First-principles data

gaseous WO(OMe)2⁺, doublet, cation of: dimethoxooxotungsten by ωB97X-D3(BJ) -> Hirshfeld charge on W 1.05 e, Hirshfeld partial charge on the terminal oxygen bound to the central tungsten -0.24 e, net Hirshfeld charge per methoxo group 0.10 e, unpaired spin population on tungsten from Hirshfeld analysis 0.98, Hirshfeld spin density on the terminal O of the central W atom 0.00, ρ_spin(Hirshfeld) per OMe ligand 0.01